DFT results

Within r2SCAN+rVV10, a Cr substitutional on Si (Cr_Si) in A15 trimolybdenum silicide (1 of 8 replaced) is found to have an energy of substitution of 2.08 eV.